We ran PBEsol on vacancy-ordered double perovskite Rb2TeBr6 (remark: without LO-TO splitting) and found that its highest phonon wavenumber at q = 0 (without LO–TO splitting) is 198 cm^-1.
We ran PET-OMat-S (machine-learned potential) on HfWGa4 (F-43m) (remark: without LO-TO splitting) and found that its highest phonon wavenumber at q = 0 (without LO–TO splitting) is 327 cm^-1.
We ran PET-OMat-S (machine-learned potential) on LaCuAlSi2 (I4mm) (remark: without LO-TO splitting) and found that its highest phonon wavenumber at q = 0 (without LO–TO splitting) is 332 cm^-1.
When Rh3In (Pm-3m) (on the lattice of Pt3In) is calculated with PET-OMat-S (machine-learned potential) (remark: without LO-TO splitting), the highest phonon wavenumber at q = 0 (without LO–TO splitting) is 172 cm^-1.